Simulation summary

Q: What does PBE give for Na<sub>3</sub>S<sub>2</sub>SbSe<sub>2</sub> (Fmm2, #42) (remark: doubtful: the cell and its end members may not have kept one structure)?
A: The ΔH<sub>mix</sub> relative to Na<sub>3</sub>SbS<sub>4</sub> (I-43m) and Na<sub>3</sub>SbSe<sub>4</sub> (I-43m) is -3.503 meV per atom.